When a free-standing (101) film of 8 cation layers cut from polar orthorhombic (Pca21) ZrO2 (polar axis c, with 5 H2O taken up on each face per 37 Å² cell) is calculated with r2SCAN+rVV10 (remark: not checked against measurements; it may have no barrier to the lower form; only metastable), the mean bond length in cation plane 7 from the P+ surface is 2.143 Å and the mean bond length in cation plane 8 from the P+ surface is 2.143 Å.

We ran r2SCAN on the Σ = 59 (553) symmetric tilt grain boundary about the [1-10] axis in fcc Ag and found that its maximum interstitial hole radius (hole center to nearest nucleus) is 2.34 Å.

When antipolar o-ZrO2 (Pbca) with 6.25% Sc cation substitution compensated by 1.56% vacancies on the O sublattice (polar-phase (001) in-plane lattice, ε_∥ = +3%, this phase in its lowest-energy epitaxial orientation, single quasirandom Zr30Sc2O63 supercell) is calculated with PBEsol (remark: not checked against measurements), the shortest lattice parameter of the pseudocubic cell is 4.901 Å, the middle pseudocubic lattice parameter is 5.201 Å and the longest pseudocubic lattice parameter is 5.404 Å.

We ran RPBE on Pd-Si divacancy in Pd2Si (P-62m) (remark: not checked against measurements; may depend on the cell's size; the crystal distorts easily, so it may depend on the cell) and found that its binding energy E_b (Si vacancy and Pd vacancy, positive = bound) is 0.12 eV.

We ran RPBE//rev-vdW-DF2 on CH3CH(CH3)NCHCHNC(CH3)CH3 on the Al/Co-terminated (110) surface of CoAl (remark: the same calculation in rev-vdW-DF2 missed its lab check) and found that its formation energy taking CH4(g), NH3(g) and H2(g) as reference states is 9.31 eV.

When CHCHCHCC* dissociation into CHCHCH* and C2* on the Al-terminated θ-CuAl2(001) surface is calculated with r2SCAN+rVV10//rev-vdW-DF2 (remark: not checked against measurements), the ΔE_rxn (species adsorbed separately) is 0.49 eV.

When the gas-phase reaction Al(CH3)2I → Al(CH3) + CH3I is calculated with rev-vdW-DF2//PBE0-D3(BJ) (remark: not checked against measurements), the enthalpy of reaction at 298 K is 293.6 kJ mol⁻¹.

When hydrogen hopping between interstitial positions in Ru (P63/mmc) (parallel to [001] (direction of maximum diffusivity), quantum tunneling not included) is calculated with RPBE + harmonic transition-state theory on rescaled r2SCAN geometries and vibrations (remark: the same calculation in r2SCAN missed its lab check on activation energies), the log10 of the diffusion coefficient in m²/s at 100 °C is -13.7, the log10 of the diffusion coefficient in m²/s at 400 °C is -10.4, the log10 of the diffusion coefficient in m²/s at 800 °C is -8.8, the Arrhenius activation energy E_a of diffusion at 400 °C is 0.55 eV and the log₁₀ of the diffusivity prefactor in m²/s at 400 °C is -6.2.